First-principles data

* amorphous InGaZnO4, In atom (bonded to 6 O at 2.12 to 2.29 Å), defect-free, quenched sample 4: r2SCAN meta-GGA (remark: such values missed their lab check, which had only other elements; a learned potential made the glass) quadrupole coupling C_Q of ¹¹⁵In 131 MHz, field-gradient asymmetry η 0.63